DFT results

Bi2InLa (P4/mmm, tetragonal); r2SCAN+rVV10; Im ε_inter at ħω = 3 eV 14; Im ε_inter at ħω = 5 eV 6.6
LaMgZnGa2 (I-4m2); r2SCAN meta-GGA (remark: metallic, and in good metals electrons carry most of the heat); ratio of bulk modulus to shear modulus 1.35; longitudinal sound velocity 4.81 km s⁻¹; transverse sound velocity 2.94 km s⁻¹; Debye-averaged speed of sound 3.24 km s⁻¹; θ_Debye 350 K; minimum phonon thermal conductivity 0.78 W/mK
Rh2PdPt9 (P4/mmm); r2SCAN meta-GGA; formation energy from the elements -0.02 eV per atom
Nb4Pt3Ru (Pmmm, orthorhombic); r2SCAN meta-GGA; Im ε_inter at ħω = 3 eV 20; Im ε_inter at ħω = 5 eV 14